## Ag7Pd2 in I4/mmm
PET-OMat-S (machine-learned potential) results
bulk modulus K: 101 GPa

## TiIrRhIn in I-4m2
PET-MAD-S 1.6 (machine-learned potential) results
bulk modulus K: 198 GPa